According to r²SCAN+rVV10, RbFeSe2 [C2/c] has a Vzz at the Rb nucleus of 1.72 ×10²¹ V/m², a rubidium electric field gradient (EFG) asymmetry parameter of 0.39, a Rb NQCC (absolute value) of 5.56 MHz, a position of the highest-frequency peak in the rubidium NQR spectrum of 2.85 MHz, a Vzz at the Fe nucleus of -1.45 ×10²¹ V/m² and an iron electric field gradient (EFG) asymmetry parameter of 0.41.
At the r2SCAN level, FeRh2Cu [P4/mmm] shows a Vzz at the Fe nucleus of 0.45 ×10²¹ V/m², an iron electric field gradient (EFG) asymmetry parameter of 0.00, a Vzz at the Rh nucleus of 2.67 ×10²¹ V/m², a rhodium electric field gradient (EFG) asymmetry parameter of 0.00, a Vzz at the Cu nucleus of 1.72 ×10²¹ V/m² and a copper electric field gradient (EFG) asymmetry parameter of 0.00.
At the r2SCAN level, Fe2NiRuP2 [Pmc21] shows a Vzz at the Ni nucleus of 1.73 ×10²¹ V/m², a nickel electric field gradient (EFG) asymmetry parameter of 0.46, a Ni NQCC (absolute value) of 6.77 MHz, a position of the highest-frequency peak in the nickel NQR spectrum of 3.50 MHz, a Vzz at the Ru nucleus of 2.32 ×10²¹ V/m² and a ruthenium electric field gradient (EFG) asymmetry parameter of 0.73.
According to r2SCAN, Sr4GeN4 [C2/c] has a Vzz at the Ge nucleus of -2.05 ×10²¹ V/m², a germanium electric field gradient (EFG) asymmetry parameter of 0.90, a Ge NQCC (absolute value) of 9.71 MHz and a position of the highest-frequency peak in the germanium NQR spectrum of 1.51 MHz.
At the r²SCAN+rVV10 level, Fr3InSb2 [Ibam] shows a Vzz at the In nucleus of -0.71 ×10²¹ V/m², an indium electric field gradient (EFG) asymmetry parameter of 0.87, an In NQCC (absolute value) of 13.3 MHz, a position of the highest-frequency peak in the indium NQR spectrum of 2.08 MHz, a Vzz at the Sb nucleus of -25.4 ×10²¹ V/m² and an antimony electric field gradient (EFG) asymmetry parameter of 0.25.
At the r²SCAN+rVV10 level, Sr3PoSe2 [P-3m1] shows a Vzz at the Po nucleus of 14.3 ×10²¹ V/m², a polonium electric field gradient (EFG) asymmetry parameter of 0.00, a Vzz at the Se nucleus of -1.74 ×10²¹ V/m² and a selenium electric field gradient (EFG) asymmetry parameter of 0.00.
According to r2SCAN, Sc8As3SeS4 [R-3m] has a Vzz at the As nucleus of 0.44 ×10²¹ V/m², an arsenic electric field gradient (EFG) asymmetry parameter of 0.60, an As NQCC (absolute value) of 3.34 MHz, a position of the highest-frequency peak in the arsenic NQR spectrum of 1.77 MHz, a Vzz at the Se nucleus of 1.72 ×10²¹ V/m² and a selenium electric field gradient (EFG) asymmetry parameter of 0.00.
According to r2SCAN, Gd2HfN3 [P-3m1] has a Vzz at the Gd nucleus of -6.64 ×10²¹ V/m², a gadolinium electric field gradient (EFG) asymmetry parameter of 0.00, a Gd NQCC (absolute value) of 204 MHz, a position of the highest-frequency peak in the gadolinium NQR spectrum of 102 MHz, a Vzz at the Hf nucleus of 6.69 ×10²¹ V/m² and a hafnium electric field gradient (EFG) asymmetry parameter of 0.00.
At the r²SCAN+rVV10 level, K3Pu3TeS8 [R-3m] shows a Vzz at the K nucleus of -1.71 ×10²¹ V/m², a potassium electric field gradient (EFG) asymmetry parameter of 0.03, a K NQCC (absolute value) of 2.49 MHz, a position of the highest-frequency peak in the potassium NQR spectrum of 1.25 MHz, a Vzz at the Te nucleus of -7.69 ×10²¹ V/m² and a tellurium electric field gradient (EFG) asymmetry parameter of 0.00.
At the r²SCAN+rVV10 level, C5H3NOS [P21/c] shows a Vzz at the O nucleus of 15.2 ×10²¹ V/m², an oxygen electric field gradient (EFG) asymmetry parameter of 0.72, an O NQCC (absolute value) of 9.40 MHz, a position of the highest-frequency peak in the oxygen NQR spectrum of 2.60 MHz, a Vzz at the N nucleus of -6.54 ×10²¹ V/m² and a nitrogen electric field gradient (EFG) asymmetry parameter of 0.46.
At the r2SCAN level, Sc2IrIn [P4/mmm] shows a Vzz at the Sc nucleus of 0.13 ×10²¹ V/m², a scandium electric field gradient (EFG) asymmetry parameter of 0.00, a Sc NQCC (absolute value) of 0.684 MHz, a position of the highest-frequency peak in the scandium NQR spectrum of 0.146 MHz, a Vzz at the In nucleus of -7.86 ×10²¹ V/m² and an indium electric field gradient (EFG) asymmetry parameter of 0.00.
At the r2SCAN level, Ra2RhNbO6 [Fm-3m] shows a Vzz at the Ra nucleus of 0.00 ×10²¹ V/m², a Vzz at the Rh nucleus of 0.00 ×10²¹ V/m², a Vzz at the Nb nucleus of 0.00 ×10²¹ V/m², a Vzz at the O nucleus of 8.99 ×10²¹ V/m², an oxygen electric field gradient (EFG) asymmetry parameter of 0.00 and an O NQCC (absolute value) of 5.56 MHz.
At the r2SCAN level, Na2Mg3Cl8 [R-3m] shows a Vzz at the Na nucleus of -0.54 ×10²¹ V/m², a sodium electric field gradient (EFG) asymmetry parameter of 0.00, a Na NQCC (absolute value) of 1.36 MHz, a position of the highest-frequency peak in the sodium NQR spectrum of 0.682 MHz, a Vzz at the Mg nucleus of 0.34 ×10²¹ V/m² and a magnesium electric field gradient (EFG) asymmetry parameter of 0.55.
According to r²SCAN+rVV10, K2NiAs2 [Cmcm] has a Vzz at the Ni nucleus of -6.47 ×10²¹ V/m², a nickel electric field gradient (EFG) asymmetry parameter of 0.02, a Ni NQCC (absolute value) of 25.4 MHz, a position of the highest-frequency peak in the nickel NQR spectrum of 12.7 MHz, a Vzz at the As nucleus of 18.6 ×10²¹ V/m² and an arsenic electric field gradient (EFG) asymmetry parameter of 0.05.
According to r²SCAN+rVV10, Ba2SrGa2As4 [C2/m] has a Vzz at the Ba nucleus of -1.98 ×10²¹ V/m², a barium electric field gradient (EFG) asymmetry parameter of 0.27, a Ba NQCC (absolute value) of 11.3 MHz, a position of the highest-frequency peak in the barium NQR spectrum of 5.72 MHz, a Vzz at the Sr nucleus of 7.24 ×10²¹ V/m² and a strontium electric field gradient (EFG) asymmetry parameter of 0.01.
According to r²SCAN+U, LiPm2FeO6 [R-3] has a Vzz at the Li nucleus of 0.067 ×10²¹ V/m², a lithium electric field gradient (EFG) asymmetry parameter of 0.00, a Li NQCC (absolute value) of 0.064 MHz, a position of the highest-frequency peak in the lithium NQR spectrum of 0.032 MHz, a Vzz at the Fe nucleus of 0.51 ×10²¹ V/m² and an iron electric field gradient (EFG) asymmetry parameter of 0.13.
At the r²SCAN+U+rVV10 level, RbNiI3 [P63/mmc] shows a Vzz at the Rb nucleus of 1.70 ×10²¹ V/m², a rubidium electric field gradient (EFG) asymmetry parameter of 0.03, a Rb NQCC (absolute value) of 5.48 MHz, a position of the highest-frequency peak in the rubidium NQR spectrum of 2.74 MHz, a Vzz at the Ni nucleus of 0.50 ×10²¹ V/m² and a nickel electric field gradient (EFG) asymmetry parameter of 0.27.
At the r2SCAN level, NbCo4Au [F-43m] shows a Vzz at the Nb nucleus of 0.00 ×10²¹ V/m², a Vzz at the Co nucleus of -4.30 ×10²¹ V/m², a cobalt electric field gradient (EFG) asymmetry parameter of 0.00, a Co NQCC (absolute value) of 43.7 MHz, a position of the highest-frequency peak in the cobalt NQR spectrum of 9.37 MHz and a Vzz at the Au nucleus of 0.00 ×10²¹ V/m².
At the r²SCAN+U level, BaFe4Sb2O12 [I4/m] shows a Vzz at the Ba nucleus of 13.1 ×10²¹ V/m², a barium electric field gradient (EFG) asymmetry parameter of 0.00, a Ba NQCC (absolute value) of 74.8 MHz, a position of the highest-frequency peak in the barium NQR spectrum of 37.4 MHz, a Vzz at the Fe nucleus of 2.85 ×10²¹ V/m² and an iron electric field gradient (EFG) asymmetry parameter of 0.54.
According to r2SCAN, NaTlP2O6 [C2/c] has a Vzz at the Na nucleus of -2.62 ×10²¹ V/m², a sodium electric field gradient (EFG) asymmetry parameter of 0.23, a Na NQCC (absolute value) of 6.58 MHz, a position of the highest-frequency peak in the sodium NQR spectrum of 3.32 MHz, a Vzz at the Tl nucleus of 3.24 ×10²¹ V/m² and a thallium electric field gradient (EFG) asymmetry parameter of 0.53.
According to r2SCAN, Sc3InSn2 [C2/c] has a Vzz at the In nucleus of 12.4 ×10²¹ V/m², an indium electric field gradient (EFG) asymmetry parameter of 0.13, an In NQCC (absolute value) of 231 MHz, a position of the highest-frequency peak in the indium NQR spectrum of 38.4 MHz, a Vzz at the Sn nucleus of 16.2 ×10²¹ V/m² and a tin electric field gradient (EFG) asymmetry parameter of 0.37.
According to r2SCAN, CaMgAg [P-62m] has a Vzz at the Ca nucleus of -0.48 ×10²¹ V/m², a calcium electric field gradient (EFG) asymmetry parameter of 0.58, a Ca NQCC (absolute value) of 0.476 MHz, a position of the highest-frequency peak in the calcium NQR spectrum of 0.098 MHz, a Vzz at the Mg nucleus of -0.45 ×10²¹ V/m² and a magnesium electric field gradient (EFG) asymmetry parameter of 0.79.
According to r²SCAN+rVV10, V2MoSe4S2 [P3m1] has a Vzz at the Mo nucleus of -8.64 ×10²¹ V/m², a molybdenum electric field gradient (EFG) asymmetry parameter of 0.00, a Mo NQCC (absolute value) of 4.60 MHz and a position of the highest-frequency peak in the molybdenum NQR spectrum of 1.38 MHz.
At the r²SCAN+rVV10 level, C6H18ClN3O7S [P31c] shows a Vzz at the N nucleus of 2.40 ×10²¹ V/m², a nitrogen electric field gradient (EFG) asymmetry parameter of 0.13, a N NQCC (absolute value) of 1.18 MHz, a position of the highest-frequency peak in the nitrogen NQR spectrum of 0.927 MHz, a Vzz at the S nucleus of 1.03 ×10²¹ V/m² and a sulfur electric field gradient (EFG) asymmetry parameter of 0.00.
According to r2SCAN, Sr3Ga3NbSi2O14 [P321] has a Vzz at the Si nucleus of -2.65 ×10²¹ V/m² and a silicon electric field gradient (EFG) asymmetry parameter of 0.00.
According to r2SCAN, Zr3TiSb4 [R3] has a Vzz at the Zr nucleus of 2.80 ×10²¹ V/m², a zirconium electric field gradient (EFG) asymmetry parameter of 0.30, a Zr NQCC (absolute value) of 11.9 MHz, a position of the highest-frequency peak in the zirconium NQR spectrum of 3.52 MHz, a Vzz at the Ti nucleus of 1.73 ×10²¹ V/m² and a titanium electric field gradient (EFG) asymmetry parameter of 0.00.
At the r²SCAN+U level, Cu2CdO3 [Pmmn] shows a Vzz at the Cu nucleus of -7.21 ×10²¹ V/m², a copper electric field gradient (EFG) asymmetry parameter of 0.42, a Cu NQCC (absolute value) of 38.4 MHz, a position of the highest-frequency peak in the copper NQR spectrum of 19.7 MHz, a Vzz at the Cd nucleus of -8.99 ×10²¹ V/m² and a cadmium electric field gradient (EFG) asymmetry parameter of 0.47.
At the r2SCAN level, ZrNb3Ru4 [Pmmm] shows a Vzz at the Zr nucleus of -1.71 ×10²¹ V/m², a zirconium electric field gradient (EFG) asymmetry parameter of 0.78, a Zr NQCC (absolute value) of 7.27 MHz and a position of the highest-frequency peak in the zirconium NQR spectrum of 1.99 MHz.
According to r²SCAN+rVV10, Ra3Ti2S7 [I4/mmm] has a Vzz at the Ti nucleus of -0.54 ×10²¹ V/m², a titanium electric field gradient (EFG) asymmetry parameter of 0.00, a Ti NQCC (absolute value) of 3.23 MHz and a position of the highest-frequency peak in the titanium NQR spectrum of 0.693 MHz.
According to r2SCAN, Sr2Rh4ZnAs3 [P-4m2] has a Vzz at the Sr nucleus of 0.75 ×10²¹ V/m², a strontium electric field gradient (EFG) asymmetry parameter of 0.60, a Sr NQCC (absolute value) of 5.50 MHz, a position of the highest-frequency peak in the strontium NQR spectrum of 0.890 MHz, a Vzz at the Zn nucleus of 1.49 ×10²¹ V/m² and a zinc electric field gradient (EFG) asymmetry parameter of 0.00.
According to r2SCAN, BaCuMnS3 [Cmcm] has a Vzz at the Ba nucleus of 6.94 ×10²¹ V/m², a barium electric field gradient (EFG) asymmetry parameter of 0.05, a Ba NQCC (absolute value) of 39.6 MHz, a position of the highest-frequency peak in the barium NQR spectrum of 19.8 MHz, a Vzz at the Cu nucleus of -1.56 ×10²¹ V/m² and a copper electric field gradient (EFG) asymmetry parameter of 0.01.
At the r2SCAN level, Ba2NdSbO6 [Fm-3m] shows a Vzz at the Ba nucleus of 0.00 ×10²¹ V/m², a Vzz at the Nd nucleus of 0.00 ×10²¹ V/m², a Vzz at the Sb nucleus of 0.00 ×10²¹ V/m², a Vzz at the O nucleus of 5.73 ×10²¹ V/m², an oxygen electric field gradient (EFG) asymmetry parameter of 0.00 and an O NQCC (absolute value) of 3.54 MHz.